Computed values

Crystal	Symmetry	Functional	Result	expt.
K2GeWO6	Fm-3m	r2SCAN meta-GGA	density 6.30 g/cm³; energy above competing phases 107 meV/atom; cohesive energy 5.14 eV/atom	-
hexagonal Al₃BC₃	P6₃/mmc, no. 194	r2SCAN meta-GGA	density 2.67 g/cm³; energy above competing phases 6 meV/atom; cohesive energy 5.90 eV/atom	Al3BC3 (phase not stated): density 2.58 g/cm³ (ceramic)
Co2NiGa3	P-3m1	r2SCAN meta-GGA	density 9.03 g/cm³; cohesive energy 4.02 eV/atom; states at Fermi level 0.309 per eV per atom	-
monoclinic GeSi₇C₈	Pm, no. 6	r2SCAN meta-GGA	density 3.60 g/cm³; cohesive energy 6.30 eV/atom	-
monoclinic LaP₂	P2₁/c, no. 14	r2SCAN+rVV10	density 4.89 g/cm³; energy above competing phases 9 meV/atom; cohesive energy 5.05 eV/atom	LaP2 (high-temperature LaAs2 type, Cc): density 4.86 g/cm³ (single crystal)
tetragonal NpGe₃	P4/mmm, no. 123	r2SCAN meta-GGA	density 9.75 g/cm³; cohesive energy 4.36 eV/atom; states at Fermi level 0.615 per eV per atom	-
orthorhombic AlMgBO₄	Pnma, no. 62	r2SCAN meta-GGA	density 3.46 g/cm³; energy above competing phases -12 meV/atom; cohesive energy 6.29 eV/atom	density 3.48 g/cm³ (sinhalite, single crystal, natural gem, some iron)
B3 BeSe	-	r2SCAN meta-GGA	density 4.25 g/cm³; energy above competing phases -939 meV/atom; cohesive energy 4.10 eV/atom	density 4.315 g/cm³ (sphalerite), cohesive energy 725 kJ/mol (heats of formation)
tetragonal Ir₂CsGe₂	I4/mmm, no. 139	r2SCAN meta-GGA	density 8.80 g/cm³; energy above competing phases -47 meV/atom; cohesive energy 4.85 eV/atom; states at Fermi level 0.54 per eV per atom	-
monoclinic Cu₉Rb₂S₆	P2, no. 3	r2SCAN meta-GGA	density 4.71 g/cm³; energy above competing phases 27 meV/atom; cohesive energy 3.67 eV/atom; states at Fermi level 0.31 per eV per atom	-
rhombohedral BaHfB₂O₆	R3̄, no. 148	r2SCAN meta-GGA	density 5.53 g/cm³; energy above competing phases -38 meV/atom; cohesive energy 6.99 eV/atom	-
orthorhombic GaScBa₂O₅	Imma, no. 74	GGA-PBEsol	density 5.78 g/cm³	-